Calculations on ordered SbSeBr0.75Cl0.25 in Cm, No. 8 with r2SCAN+D3(BJ)-ATM yield a hole mass (harmonic mean over directions) of 0.843 m_e and an energy of mixing from SbSeCl and SbSeBr in the P63mc structure of 0.784 meV/atom.
With r2SCAN, we obtain for PbZn3Se2Te2 in R3m, No. 160 a hole mass (harmonic mean over directions) of 0.395 m_e.
With WC, we obtain for RbLaSTe in R3m, No. 160 a hole mass (harmonic mean over directions) of 0.568 m_e.
Calculations on Ag2CdGeS2Se2 in Fmm2, No. 42 with MVS (remark: doubtful) yield a hole mass (harmonic mean over directions) of 0.833 m_e.
Calculations on CaCd2ZnTe4 in I-4, No. 82 with PBEsol yield a hole mass (harmonic mean over directions) of 0.364 m_e, a shear modulus (Hill average) of 8.95 GPa, a Young's modulus (Hill average) of 24.92 GPa, an elastic constant C11 of 45.48 GPa and an elastic constant C12 of 33.75 GPa.
With TASK, we obtain for N2IBrCl2 in P-1 (remark: doubtful) a hole mass (harmonic mean over directions) of 1.569 m_e.
With PBEsol, we obtain for ordered In0.25Ga0.5Al0.25Sb in I-4, No. 82 (remark: doubtful: the gap is so narrow that the bands may be inverted) a hole mass (harmonic mean over directions) of 0.047 m_e.
With EV93, we obtain for Li4Ag3AuS4 in C2/m, No. 12 a hole mass (harmonic mean over directions) of 0.529 m_e.
With LDA, we obtain for RbLaO2 in R-3m, No. 166 a hole mass (harmonic mean over directions) of 1.137 m_e.
With TM, we obtain for CsHSe in I4mm, No. 107 (remark: doubtful) a hole mass (harmonic mean over directions) of 1.194 m_e.
With r2SCAN+D3(BJ), we obtain for I3F in Cmc21, No. 36 a hole mass (harmonic mean over directions) of 1.712 m_e.
With rVV10, we obtain for Rb2PbCd2Se4 in C2/m, No. 12 (remark: doubtful) a hole mass (harmonic mean over directions) of 1.043 m_e.